crystal  symmetry  system  functional  mean atomic volume [Å³ per atom]
Zr2V3Ir  R-3m  -  r2SCAN meta-GGA  16.5
In5PAs2Sb2  C2/m  -  HSE06 hybrid DFT  24.5
PtNiSi  P4_2/mmc  -  DFT-LDA  13.6
LaCa  R-3m  -  DFT (PBEsol)  36.7
AgCu2AsO4  Pmn2_1  -  r2SCAN meta-GGA  12.5
Sr2BiSbO6  R-3  -  SCAN+rVV10  14.7
Sr2AuSb  Amm2  -  AM05  31.2
TaNiCuZn  F-43m  -  DFT-LDA  12.6
VGaF6  R-3  +0.75% biaxial strain in the (0001) plane  HSE12s  12.9
Hf5ZrO6  P-6  -  DFT (PBEsol)  12.3
In2Ga5P3As4  R3m  -  r2SCAN meta-GGA  23.2
LiKMoO4  I-4  -  DFT (PBEsol)  18.8
HfZrRu2Sb2  P-4m2  -  PET-MAD-S 1.6 (machine-learned potential)  20.9
delafossite PdCoO2  R-3m  (0001) in-plane biaxial strain of -1.2%  r2SCAN meta-GGA  10.0
NaAlSnSe4  I-4  -  MS1  30.5
BaAlSb2O8  P-3m1  -  r²SCAN+D4  16.3